{"formula": "Sn6Ge8Si5C", "sg": "Pm, no. 6", "xc": "GGA-PBEsol", "density [g/cm³]": 4.982, "mean distance to the nearest neighbour [Å]": 2.427, "lattice constant a [Å]": 7.071, "lattice constant b [Å]": 4.079, "lattice constant c [Å]": 16.87, "β of the conventional cell [°]": 98.04}